Calculated properties

With r2SCAN with HSE06 band edges, we obtain for CdS(0001) contacted by Na (remark: this method failed a lab check: a barrier's change between two contacts on one III–V crystal; this method failed a lab check: a barrier's change between two nitrides or other such compounds on Si or Ge) an electron Schottky barrier of -0.45 eV and a hole Schottky barrier of 2.61 eV.